Calculated properties

Crystal	Space group	Case	Functional	Remark	Result
wet-etch step in which aqueous HF<sub>2</sub>⁻ breaks the Ti-O bond of the TiO<sub>2</sub> cluster model Ti(OH)<sub>2</sub>F-OTi(OH)<sub>3</sub>	-	microsolvated by 3 extra waters, 1 mol/L etchant, metal binds the entering ligand first	ωB97M-V/C-PCM//B3LYP-D4	this method missed its lab check; includes the metal's uptake of water; the metal may hold too few waters; forms with a further bridge, which can be much lower, were left out	product-complex free energy at 25 °C, referenced to the free reactants -53.4 kJ mol⁻¹
(Ga, Ta) co-doped monoclinic Hf<sub>0.5</sub>Zr<sub>0.5</sub>O<sub>2</sub> (P21/c) with 3.12% Ga and 3.12% Ta on the cation sites	-	zero pressure, one Hf<sub>15</sub>Zr<sub>15</sub>GaTaO<sub>64</sub> SQS	DFT-r2SCAN	not checked against measurements	calculated energy band gap (counting any defect levels) 4.1 eV
otherwise H-covered Ge(110)	-	reaction Br* + H* → HBr(g) (recombinative desorption) at two bonded surface atoms (Ge-Br and Ge-H), 1.36 nm² cell	transition-state theory on HSE06-D3(BJ)//r2SCAN+rVV10 with a ωB97M-V cluster correction	r2SCAN+rVV10 missed its lab check on barriers; the products lie above the transition state	log10(k/s⁻¹) at 300 °C -5.3; log10(k/s⁻¹) at 400 °C -2.5; log10(k/s⁻¹) at 500 °C -0.5
an isolated pair of neutral Ca and Zn atoms	-	lowest electronic state found, relative to the separate atoms	scalar-relativistic CCSD(T)	not checked against measurements	E<sub>int</sub> at R = 2.8 Å 0.437 eV; E<sub>int</sub> at R = 3 Å 0.214 eV; E<sub>int</sub> at R = 3.25 Å 0.071 eV
the gas-phase reaction Cd(NEtMe)2 → CdH(NEtMe) + MeN=CHMe	-	-	ωB97M(2)//PBE0-D3(BJ)	not checked against measurements	ΔH‡_298K for a single step 169.5 kJ mol⁻¹
Si(100) 2×1 with both atoms of every dimer bearing one H	-	etch step (*Si)2(*SiH)SiH + H2O(g) → (*Si)(*SiH)SiH(OH) + *SiH (H2O breaking the Si-Si back bond), 1.18 nm² slab cell	rev-vdW-DF2//r2SCAN+rVV10	not checked against measurements	adsorption energy before reaction (negative if bound) -0.21 eV; reaction energy relative to the separated reactants -0.01 eV
clean amorphous InGaZnO<sub>4</sub> surface	-	surface Zn atom (bonded to 3 O, and to O of the adsorbate; 1.6 Å below the adsorbate-free surface's top heavy atom) beside intact adsorbed CoCp(CO)2, adsorption density 0.86 nm⁻²	HSE06 ΔSCF on r2SCAN+rVV10 geometries	its lab check passed, but had no case like this; one small patch, and a learned potential made the glass; a bond of the surface opens	XPS chemical shift of Zn 2p3/2 from the substrate component 0.22 eV
Ru (0001), bare	-	MoCl5 adsorbed on a full inhibitor layer of butylphosphonic acid (bound by BuPO3H2 → PC4H10O3* + ½ H2; 5.7 per nm²), less one molecule per cell,, in-plane cell area 1.57 nm²	optB88-vdW//r2SCAN+rVV10	not checked against measurements; the adsorbed precursor is ionized, so this holds only at about one per cell; the reference layer relaxed to a lower form	non-dissociative adsorption energy (negative if bound) -1.83 eV
reaction Ti(N(CH3)2)(NH2)(Cp)* → Ti(N(CH3)2)(Cp)* + NH2* on N/Ti-terminated TiN(100)	-	-	RPBE//rev-vdW-DF2	this method puts whole depositions too far uphill	reaction energy E<sub>rxn</sub>, non-interacting separate adsorbates 0.88 eV
amorphous Ga2O3	-	O atom (bonded to 3 Ga; 2.46 Å from the defect) at an O vacancy holding two H (charge 0; as two H on metals; the missing O was bonded to 3 Ga; nearest metals Ga at 1.7 Å, Ga at 1.9 Å, Ga at 2.1 Å, Ga at 2.9 Å and Ga at 3.2 Å)	DFT-r2SCAN	not checked against measurements; a learned potential made the glass; with the core hole its sign may differ	initial-state O 1s binding energy relative to the average for oxygen in the defect-free film -0.07 eV; O 1s binding energy shift in the initial-state approximation, relative to the same atom without the defect -0.03 eV
amorphous In-Ga-Zn-O (In:Ga:Zn = 3:1:2)	-	O atom (bonded to 3 In at 2.04 to 2.13 Å), quenched sample no. 6, free of defects	HSE06 on r2SCAN geometries	such values missed their lab check; a learned potential made the glass	C_Q(¹⁷O) 6.38 MHz
amorphous SiO2 with 4.1 OH per nm²	-	reaction O-H* + SiH2I2 → O-SiH2I* + HI (first ligand exchange), 1.45 nm² cell	rev-vdW-DF2//r2SCAN+rVV10	not checked against measurements; one patch of a glass that a learned potential made	adsorption energy before reaction (negative if bound) -0.68 eV; net reaction energy including product desorption, from separated reactants to separated products -0.37 eV; E<sub>rxn</sub> at the most stable site found (separated products vs. separated reactants) -0.58 eV; energy of the adsorbed products relative to the separated reactants, before desorption -0.58 eV; E<sub>des</sub> (product) 0.21 eV
Ru cluster with 2 atoms on Pt(111)	-	lowest-energy structure found, unreacted with the surface	r2SCAN+rVV10	this method missed its lab check; includes a change of the slab's own moment; the program warned about an electronic state; its magnetic state differs between methods	per-atom dissociation energy of the supported cluster into isolated adatoms 0.11 eV; E<sub>detach</sub> (one atom to an isolated adatom) 0.22 eV
clean Cu<sub>2</sub>O(111)	-	surface Cu atom (bonded to O; 1.2 Å below the surface's top heavy atom; one of 4 alike)	r2SCAN+rVV10	another termination may be more stable; the surface is metastable, as it has a lower form	Cu-O bond distance 1.91 Å
C-type scandia	-	oxygen vacancy, q = 0	DFT-r2SCAN	such values missed their lab check, which had only other elements	initial-state ΔE<sub>B</sub>(Sc 2p), defective minus perfect crystal, for a single atom 2.1 Å from the defect centre (lower signed value of 2 site types there) -0.18 eV; initial-state ΔE<sub>B</sub>(Sc 2p) w.r.t. perfect crystal (one atom at r = 2.1 Å from defect center, higher-valued of 2 site types at this r) -0.09 eV; Sc 2p binding-energy shift from the defect-free crystal in the initial-state approximation (average of 2 atoms 2.2 Å from the defect center) -0.32 eV
single N<sub>2</sub> molecule on a free-standing nanoporous h-BN monolayer (one N and its three nearest neighbours removed, 6 pore-edge atoms substituted by O)	-	-	r2SCAN+rVV10	r2SCAN+rVV10 missed its lab check on the few such cases measured	relative energy of the membrane-crossing TS (free gas + sheet = 0) 0.72 eV; E<sub>ads</sub> (physisorption, negative = bound) -0.149 eV; diffusion barrier through the sheet, starting from the physisorption site 0.87 eV
cubic diamond (carbon)	-	strontium at a substitutional site	DFT-HSE06	this charge state isn't settled	shortest Sr–C separation, defect charge -1 1.96 Å; Sr displacement from the ideal lattice site, charge state -1 0.30 Å; shortest Sr–C separation, defect charge -2 2.01 Å; Sr displacement from the ideal lattice site, charge state -2 0.09 Å
self-trapped hole center in a-In<sub>2</sub>O<sub>3</sub> (peroxide configuration, q = +2)	-	charge +2, as a peroxide ion, with O bonded to In at 2.14 Å, In at 2.22 Å, and O bonded to In at 2.14 Å	DFT-r2SCAN	a learned potential made the glass	interatomic distance in the O–O bond 1.476 Å; largest harmonic vibrational wavenumber with only the defect atoms free to move 878 cm-1; avg. Bader charge per atom of that O -0.69 e
MgO	Fm-3m	interstitial Zn, charge +2, no free-carrier scattering	HSE06 (partly with r2SCAN force constants) + T-matrix and Boltzmann transport	the same calculation in r2SCAN missed its lab check on dopants that give free carriers; the defect's scattering is probably a little low	threshold defect concentration (10% decrease in lattice thermal conductivity κ<sub>lat</sub>, 300 K) 9.6e+18 per cm³; threshold defect concentration (50% decrease in lattice thermal conductivity κ<sub>lat</sub>, 300 K) 1.5e+20 per cm³
tetragonal (P42/nmc) Hf<sub>0.5</sub>Zr<sub>0.5</sub>O<sub>2</sub>:Co with Co at a cation-site fraction of 6.25% and compensating V_O at an O-site fraction of 3.12%	-	zero pressure, one Hf<sub>15</sub>Zr<sub>15</sub>Co<sub>2</sub>O<sub>62</sub> SQS	r2SCAN+rVV10	not checked against measurements	K<sub>VRH</sub> 199 GPa; Hill shear modulus, G<sub>H</sub> 71 GPa
3C-gallium phosphide	-	phosphorus monovacancy (V_P), defects of charge +1, ignoring scattering from mobile carriers	HSE06 (partly with r2SCAN force constants) + T-matrix and Boltzmann transport	the same calculation in r2SCAN missed its lab check on dopants that give free carriers; the defect's scattering is probably a little low; rough, as it's largely extrapolated to long waves; a lower structure may have been missed; this charge state may not be the stable one; rough, as an atom is too loosely held to be harmonic	300 K lattice thermal conductivity at a defect density of 1E21 cm-3 8.38 W/mK
a free-standing (101) film of 2 cation layers cut from tetragonal (P42/nmc) HfO2	-	indexed on a 3.6 × 3.6 × 5.2 Å cell, in-plane lattice relaxed, with areas as cut, bare	r2SCAN+rVV10	not checked against measurements; the film left that phase as it relaxed, and what it became depends on the search	mean cation–O bond length for 3-coordinate O at the surface 2.14 Å; average Bader charge of surface O_3c -1.33 e; mean cation–O bond length for 4-coordinate O at the surface 2.14 Å; average Bader charge of surface O_4c -1.33 e
free-standing TiO<sub>2</sub> in the rutile structure (P42/mnm, (001) slab, thickness = 10 cation layers)	-	2 adsorbed NH<sub>3</sub> per face in a 2×2 cell (84 Å²)	r2SCAN on r2SCAN+rVV10 geometries	not checked against measurements; sensitive to the arrangement of H	size of the vacuum-level shift from one face to the other 0.00 eV
one Ni atom on free-standing graphene with a single C vacancy, at 2% biaxial tension	-	-	rev-vdW-DF2 on r2SCAN+rVV10 geometries	the same calculation in r2SCAN+rVV10 missed its lab check	E<sub>bind</sub> at the most favourable binding site, free-atom reference, positive when bound 7.28 eV; transition-state energy relative to the isolated atom, for passage through the sheet -5.75 eV; energy of the lowest-energy site referenced to the adatom on the pristine sheet -5.56 eV; energy change from an adatom on the pristine sheet to the transition state for crossing the sheet -4.03 eV
SiI<sub>4</sub> on Si-terminated NbSi<sub>2</sub>(10-12)	-	-	RPBE//rev-vdW-DF2	the same calculation in rev-vdW-DF2 missed its lab check; some starts fell apart, so it may be short-lived	adsorbate binding energy (negative = attractive) 0.30 eV; formation energy referenced to gas-phase HI, SiH<sub>4</sub> and H<sub>2</sub> -2.02 eV
aqueous conversion of [Ga(CH3N5)(OH)2(H2O)3]⁺ (octahedral, singlet, ligand bound by 1 ring N, protonated at ring N) to [Ga(CH2N5)(OH)(H2O)4]⁺ (octahedral, singlet, ligand bound by 1 ring N)	-	balanced by liquid water; ligand, in any protonation state: 5-aminotetrazolate	r2SCAN-D4/SMD//B3LYP-D4 with no outer waters	not checked against measurements	standard ΔG at 25 °C 4.2 kJ mol⁻¹
CH<sub>3</sub>CH<sub>2</sub>C(O)CHCHC(ads) on Rh(211)	-	-	RPBE//rev-vdW-DF2	the same calculation in rev-vdW-DF2 missed its lab check	formation energy referenced to gas-phase CH<sub>4</sub>, H<sub>2</sub>O and H<sub>2</sub> 7.14 eV
Σ35 (513)[11-2] symmetric tilt grain boundary in fluorite CoSi2	-	-	DFT-r2SCAN	-	minimum Co-Co distance 2.41 Å; shortest Co-Si contact 2.13 Å; minimum Si-Si distance 2.33 Å
ilmenite silver bismuthate	-	relaxed using the r2SCAN functional	r2SCAN + Boltzmann transport with a constant mean free path	this method missed its lab check; its Fermi surface is small, so slight doping could change this greatly	apparent charge-carrier density from the modulus of the mean Hall constant at 295 K 0.140 ×10²² cm⁻³; μ<sub>H</sub>(295 K) per nm of mean free path 2.36 cm2/V·s
baddeleyite (zirconium dioxide)	-	hydrogen interstitial, direction-averaged, q = +1, n<sub>def</sub> = 1e20 cm⁻³, carrier-phonon scattering not included	PBEsol (partly with r2SCAN force constants) + T-matrix and Boltzmann transport	the same calculation in r2SCAN missed its lab check on dopants that give free carriers; the defect's scattering is probably a little low; the host's anharmonic force constants fit less well than usual	LTC at 300 K with a 20 nm boundary MFP 4.97 W/mK; LTC at 300 K with a 100 nm boundary MFP 7.31 W/mK; LTC at 300 K with a 1000 nm boundary MFP 9.55 W/mK
wurtzite GaN	P63mc	interstitial F next to interstitial F, charge -1, spin 1/2, about Cs symmetry, nucleus: Ga with 4 N at 1.96 to 1.97 Å, 2.46 Å from the atom with the most spin	PBEsol on HSE06 geometries	the isotropic part lacks core polarization	A<sub>iso</sub>(⁶⁹Ga) -49.8 MHz; ⁶⁹Ga anisotropic hyperfine parameter b (A∥ = a + 2b) 2.88 MHz
solid Al(iPr-guan)2H	-	molecular crystal, sp. gr. P21/c, Z(primitive) = 4	rev-vdW-DF2	-	density 1.108 g/cm^3; unique-axis lattice constant 8.946 Å